r2SCAN+rVV10 gives P42/mnm MgF2(101) on P212121 BaSiO3(001) a work of separation of 0.989 J/m^2, a smallest cross-interface atomic separation of 2.06 Å and an interfacial dipole shift of 2.14 eV.
r2SCAN+rVV10 predicts that a Pm-3m ZrIr3(110)/Pnma SrTa2O6(100) junction (remark: this method failed a lab check: work of separation) has a work of separation of 1.72 J/m^2.
r2SCAN gives the PdY–amorphous HfO2 interface (remark: a learned potential made the glass; this method failed a lab check: effective work function on HfO₂) an effective work function of the metal on the dielectric of 3.41 eV.
r2SCAN+rVV10 with HSE06 band edges predicts that a P6_3/mmc Tb(0001)/Imma Zn2SnO4(101) [spinel (111)] Schottky contact (remark: this method failed a lab check: a barrier's change between two metals on one substrate; 4f levels left out) has an n-SBH of -0.456 eV and a p-SBH of 3.27 eV.
r2SCAN+rVV10 gives a P4/nmm LaOF(001)/Fm-3m BaSe(100) junction a work of separation of 0.697 J/m^2, a smallest cross-interface atomic separation of 2.52 Å and an interfacial dipole shift of 0.577 eV.
r2SCAN+rVV10 predicts that a F-43m BP(111)B/Pmc2_1 InGaN2(010) [wurtzite (10-10)] junction has a work of separation of 2.86 J/m^2, a smallest cross-interface atomic separation of 1.36 Å and an interfacial dipole shift of 0.689 eV.
r2SCAN gives the (10-11) surface of TiFe6Ge6 (space group P6/mmm) a vacuum work function of 4.6 eV.
r2SCAN+rVV10 predicts that a Pm-3m LaMg(110)/Pm-3m LuPd(110) junction has a work of separation of 1.89 J/m^2, a smallest cross-interface atomic separation of 2.83 Å and a contact potential difference Φ(LaMg) − Φ(LuPd) of -0.173 eV.
r2SCAN+rVV10 gives a C2/m Hf2Te(001)/Amm2 BaTiO3(010) junction a smallest cross-interface atomic separation of 1.95 Å and an interfacial dipole shift of -0.0948 eV.
r2SCAN+rVV10 with HSE06 band edges predicts that a film of P4_2/mmc PtS(110) on Pbam PbZrO3(011) has a VBM of PtS relative to PbZrO3 of 1.29 eV and a CBM of PtS relative to PbZrO3 of -0.674 eV.
r2SCAN+rVV10 gives a Pm-3m BaMoO3(111)/P6_3/mmc MoTe2(0001) junction (remark: this method failed a lab check: work of separation) a work of separation of 1.60 J/m^2.
r2SCAN+rVV10 gives a Pm-3m SrTiO3(100)/Pnma CuSbS2(001) junction a work of separation of 0.625 J/m^2, a smallest cross-interface atomic separation of 1.93 Å and an interfacial dipole shift of -1.45 eV.
r2SCAN gives X1-La2SiO5 a work of adhesion at the interface with Pd(001) calculated with the r2SCAN functional of 0.78 J/m^2, an interfacial energy with Pd(001) (r2SCAN) of 1.73 J/m^2 and a wetting ratio Wad/2γ with Pd(001) (r²SCAN) of 0.22.
HSE06 with spin–orbit coupling predicts that the junction between InGaAs (In content 87.5%) and InGaAs (In content 75%) grown on InAs(001) has a CBM of In0.75Ga0.25As relative to In0.875Ga0.125As of 0.0113 eV, a VBM of In0.875Ga0.125As relative to In0.75Ga0.25As of -0.0420 eV, a calculated bandgap of In0.875Ga0.125As of 0.256 eV and a calculated bandgap of In0.75Ga0.25As of 0.226 eV.
evGW0 predicts that Ba4Y3F17 (space group P1) has a calculated bandgap of 11.5 eV.
r2SCAN+rVV10 with HSE06 band edges gives a film of P4_2/mnm MgF2(100) on R-3m CuRhO2(01-12) a VBM of MgF2 relative to CuRhO2 of -5.09 eV and a CBM of MgF2 relative to CuRhO2 of 2.25 eV.
r2SCAN+rVV10 predicts that the interface between Tl(0001) and SrMoO4(001) has a metal–substrate distance of 2.80 Å.
r2SCAN gives Sc3TaN4 (space group P63/mmc) a calculated bandgap of 0.0 eV.
r2SCAN+rVV10 predicts that an I4_1/amd Sn(100)/P4_2/mnm MoO2(100) junction, fit 2 has a work of separation of 0.758 J/m^2, a smallest cross-interface atomic separation of 2.15 Å and a contact potential difference Φ(Sn) − Φ(MoO2) of -2.14 eV.
HSE06 with spin–orbit coupling gives Al0.0625Ga0.9375As/GaAs0.3125P0.6875 on GaAs(001) a CBM of GaAs0.3125P0.6875 relative to Al0.0625Ga0.9375As of 0.144 eV, a VBM of Al0.0625Ga0.9375As relative to GaAs0.3125P0.6875 of 0.139 eV, a calculated bandgap of Al0.0625Ga0.9375As of 1.37 eV and a calculated bandgap of GaAs0.3125P0.6875 of 1.66 eV.
r2SCAN+rVV10 gives Fm-3m Ag(111) on P63/mmc Zr3Al3C5(0001) a work of separation of 2.36 J/m^2, a smallest cross-interface atomic separation of 2.53 Å and a contact potential difference Φ(Ag) − Φ(Zr3Al3C5) of 1.70 eV.
r2SCAN+rVV10 predicts that ZrNI on SbI3 has an interlayer binding energy per unit area of 11.5 meV/Å^2, a d_int of 3.78 Å and a dipole-induced potential step at the interface of -0.0186 eV.
r2SCAN+rVV10 gives Cmcm ZrGe2(010) on I4mm Pb2ZrTiO6(110) [perovskite (100)] (remark: this method failed a lab check: work of separation) a work of separation of 1.58 J/m^2.
r2SCAN+rVV10 predicts that PdS2/HfS2 bilayer has an interlayer binding energy per unit area of 14.4 meV/Å^2, a d_int of 3.24 Å and a dipole-induced potential step at the interface of -0.0764 eV.